Simulation summary

With HSE06-D3(BJ)//r2SCAN+rVV10 with a CCSD(T) cluster correction, we obtain for the etch step (*Ge)SiH(OH)2 + H2O(g) → *GeH + SiH(OH)3(g) (H2O breaking the last Si-Ge back bond) on slab of Ge(111) whose top-layer atoms are each capped with one H (1.25 nm² cell) (remark: r2SCAN+rVV10 missed its lab check on barriers) a forward barrier from the adsorbed state of 1.20 eV, a transition-state energy minus the sum of the isolated reactant energies of 0.83 eV and a reverse barrier height measured from the adsorbed product state of 1.82 eV.
With HSE06-D3(BJ)//r2SCAN+rVV10 with a ωB97M-V cluster correction, we obtain for the reaction O-SiHCl2* + NH3 → O-SiCl2(NH2)* + H2 (co-reactant's ligand exchange; following O-H* + SiHCl3 → O-SiHCl2* + HCl; the grafted Si is bonded to one O of the surface) on α-cristobalite SiO2(101) slab with 4.9 single Si–OH groups per square nanometer of surface (1.63 nm² cell) (remark: r2SCAN+rVV10 missed its lab check on barriers) a forward barrier from the adsorbed state of 1.68 eV, an energy of the activated complex with the isolated reactants taken as zero of 0.99 eV and an Ea,rev (from adsorbed products) of 1.79 eV.
With r2SCAN+rVV10, we obtain for the etch step (*Si)3Si(OH) + HF(g) → (*Si)2SiF(OH) + *SiH (HF breaking the Si-Si back bond) on Si(111), with one OH on each top Si atom (1.15 nm² cell) (remark: this method missed its lab check on barriers) a forward barrier from the adsorbed state of 1.77 eV, a transition-state energy minus the sum of the isolated reactant energies of 0.95 eV and an activation energy of the reverse reaction of 1.77 eV.